Hf5Si4 in P41212 / r2SCAN meta-GGA / √⟨u²⟩ per Cartesian component for Hf at 298 K: 0.060 Å / √⟨u²⟩ per Cartesian component for Si at 298 K: 0.067 Å
orthorhombic SnTi3 / r2SCAN meta-GGA / √⟨u²⟩ per Cartesian component for Ti at 298 K: 0.082 Å / √⟨u²⟩ per Cartesian component for Sn at 298 K: 0.073 Å
GaCa2SbO6 in P2_1/c / r2SCAN meta-GGA / √⟨u²⟩ per Cartesian component for Ca at 298 K: 0.079 Å / √⟨u²⟩ per Cartesian component for Ga at 298 K: 0.060 Å / √⟨u²⟩ per Cartesian component for Sb at 298 K: 0.051 Å / √⟨u²⟩ per Cartesian component for O at 298 K: 0.078 Å
Y3PrS6 in P2_1/m / r2SCAN meta-GGA / √⟨u²⟩ per Cartesian component for Pr at 298 K: 0.082 Å / √⟨u²⟩ per Cartesian component for Y at 298 K: 0.086 Å / √⟨u²⟩ per Cartesian component for S at 298 K: 0.088 Å
Tl6TeO6 in R-3 / r2SCAN meta-GGA / √⟨u²⟩ per Cartesian component for Tl at 298 K: 0.153 Å / √⟨u²⟩ per Cartesian component for Te at 298 K: 0.103 Å / √⟨u²⟩ per Cartesian component for O at 298 K: 0.135 Å
SnCu3 in Cmcm / r2SCAN meta-GGA / √⟨u²⟩ per Cartesian component for Cu at 298 K: 0.104 Å / √⟨u²⟩ per Cartesian component for Sn at 298 K: 0.085 Å
MnLi2SiO4 in Pc / r2SCAN+U / √⟨u²⟩ per Cartesian component for Li at 298 K: 0.106 Å / √⟨u²⟩ per Cartesian component for Mn at 298 K: 0.088 Å / √⟨u²⟩ per Cartesian component for Si at 298 K: 0.072 Å / √⟨u²⟩ per Cartesian component for O at 298 K: 0.088 Å
CsICl2 in R-3m / r2SCAN+rVV10 / √⟨u²⟩ per Cartesian component for Cs at 298 K: 0.174 Å / √⟨u²⟩ per Cartesian component for I at 298 K: 0.146 Å / √⟨u²⟩ per Cartesian component for Cl at 298 K: 0.172 Å